Simulation summary

amorphous HfO2 on amorphous In2O3, O atom (bonded to 1 O at 1.42 Å and 2 In at 2.20 to 2.22 Å; 3.6 Å from the defect's centre; 3.1 Å into the amorphous In2O3 from the interface) at an In vacancy with added 3 H (charge +6; 3.0 Å into the amorphous In2O3 from the interface) in a stack by HSE06 hybrid DFT (remark: one small model of the interface; includes a wider rearrangement of the stack; an unsure alignment) => ground-state IAO charge of O -0.41 e
interstitial H in amorphous In-W-Zn-O with an In:W:Zn atomic ratio of 3:1:2, structure 5, 155 atoms per cell, EF = EC, μ = ½E(H2) by r2SCAN meta-GGA (remark: a learned potential made the glass; not checked against measurements; includes a lasting rearrangement of the glass) => formation energy of the charge -1 defect at its most stable site as an OH group with two electrons trapped alongside -1.09 eV
I loss from NbI5* to give NbI4* and I* on the Si-terminated (10-12) facet of NbSi2 already carrying 9.8 H adatoms per nm², supercell area of 1.53 nm² by harmonic transition-state theory on RPBE//rev-vdW-DF2 (remark: the surface itself rearranges; the layer rearranges into a higher form than its reference, and a lower one may exist; any barrier to entering the layer is left out; may be too fast, as any rise to the separated fragments isn't counted) => log10(reaction probability per collision from the gas) at 300 °C, site blocking by the layer ignored -7.3
SiMe3(NMe2) adsorbed on α-cristobalite SiO2(101) with 4.9 OCH3 per nm², coverage 0.61 per nm², reacted: split into SiC3H9 (on O) and C3H9N (with CH3 from the surface, unbound), 1 Si-N bond opened by r2SCAN+rVV10 (remark: not checked against measurements; other products may be lower) => energy of reactive adsorption from the gas phase, negative for exothermic adsorption -1.70 eV
hydrogenated amorphous silicon carbonitride (SiCN:H) with 21% H (modelled as Si46N32C26H28), reaction Si-N + H2 → Si-H + H-N of one molecule with one Si-N bond, at one 1.74 Å bond picked as typical, with the attacked Si bonded to 2 N and 2 C, and the leaving N to 3 Si at angles of 90° and 129° to the bond by transition-state theory on r2SCAN+rVV10 (remark: not checked against measurements; the glass is a bond-switching model; other bonds change too; this glass's gap and easiest reactions may be those of defects; the highest of 2 saddles; the attacked bond doesn't fully break; no tunnelling or back reaction) => log10 of the reaction rate constant k in s⁻¹ at 400 °C, starting from the molecular precursor state beside the bond 6.2, decadic logarithm of the rate in s⁻¹, normalised per bond, with the dissolved molecules in equilibrium with 1 bar of gas at 400 °C -12.7, log10 of the reaction rate constant k in s⁻¹ at 900 °C, starting from the molecular precursor state beside the bond 8.8, decadic logarithm of the rate in s⁻¹, normalised per bond, with the dissolved molecules in equilibrium with 1 bar of gas at 900 °C -4.6
the reaction CH3NHCH2CH2N(CH3)CH3* → CH3N(CH3)CH2CH2NCH3* + H* on Al-terminated Ni2Al3(10-11) by harmonic transition-state theory on r2SCAN+rVV10//rev-vdW-DF2 (remark: the same calculation in rev-vdW-DF2 missed its lab check on barriers) => log10 of the forward rate constant in s⁻¹ at 200 °C 6.9, log10 of the forward rate constant in s⁻¹ at 300 °C 8.0, log10 of the forward rate constant in s⁻¹ at 400 °C 8.8, log10(k_rev/s⁻¹) at 300 °C, per site at unit coverages -0.6, log10 of the reaction probability per gas-surface collision at 300 °C 0.0
amorphous SiO2 capacitor with W(110) electrodes and 1.8 excess O atoms per nm², W atom (bonded to 1 O at 2.02 Å and 10 W at 2.67 to 3.21 Å; bonded to the added O; 4.4 Å into the electrode from the electrode's other outer plane) at interstitial O (3.6 Å into the electrode from the electrode's outer plane) in a stack by r2SCAN meta-GGA (remark: one small model of the interface; the stack has a lower, rebuilt form) => ground-state Bader charge of W 0.29 e
a free-standing (001) film of 6 cation layers cut from monoclinic (P21/c) HfO2, 2×1 cell, bare, doped with 1 Ti for Hf per 53 Å² cell, dopants in the outermost cation layer by r2SCAN on r2SCAN+rVV10 geometries (remark: not checked against measurements; includes a lasting rearrangement of the host) => E_sol vs. TiO2 (rutile, consumed) and HfO2 (monoclinic, released) -0.590 eV per Ti, change in vacuum-level discontinuity on dopant incorporation (surface near the dopants minus remote surface) 0.37 eV
HfO2 + 6.25 at.% Sn (cation basis), orthorhombic Pbca, antipolar, coherent with the (111) plane of the polar phase at +2% biaxial strain, in its own most stable orientation, one SQS supercell (Hf30Sn2O64) by r2SCAN+rVV10 => Q_Bader(Sn), mean 2.58 e, Q_Bader(Hf), mean 2.74 e, Q_Bader(O), mean -1.36 e
reaction CH4* → CH3* + H* on Al-terminated γ-TiAl(110) precovered with 4.4 Al(CH3) per nm², supercell area of 1.37 nm² by rev-vdW-DF2 (remark: this method missed its lab check on clean surfaces' barriers) => transition-state energy relative to the adsorbed reactant 1.80 eV, Ea,rev (from separately adsorbed products) 1.22 eV, transition-state energy relative to the gas-phase reactant 1.65 eV, transition-state destabilisation relative to the clean surface, both energies referenced to the gas (positive = less stable) 0.27 eV
amorphous multicomponent oxide with In, Ga and Zn cations in a mole ratio of 3:1:1, Zn atom (with a share of the trapped electrons; neighbours O at 1.98 and 1.99 Å; nearest metal In at 2.55 Å; 5.41 Å from the defect) at interstitial H (charge -1; as a hydroxyl; nearest metals Ga at 2.5 Å, In at 2.7 Å, Ga at 2.7 Å, In at 2.9 Å and Ga at 3.1 Å) by r2SCAN meta-GGA (remark: not checked against measurements; a learned potential made the glass; it may ionize in a larger cell; metals trap two of the electrons, and in HSE06 such forms are almost never as stable as charge +1; includes a lasting rearrangement of the glass; without the cell's charged background, about 0.2 eV higher per unit of positive charge; with the core hole its sign may differ) => Zn 1s XPS binding energy shift (initial-state approximation) referenced to the mean of all Zn sites in the defect-free film 1.10 eV, defect-induced initial-state shift in the Zn 1s binding energy of the same atom 0.46 eV
interstitial H in amorphous In-Ga-Zn-O with an In:Ga:Zn atomic ratio of 2:3:1, structure 1, 174 atoms per cell, EF = EC, μ = ½E(H2) by r2SCAN meta-GGA (remark: a learned potential made the glass; the activation energy is too high, to judge by measurements) => E_f + Em (lowest formation energy, long-range migration barrier), q = +1 0.25 eV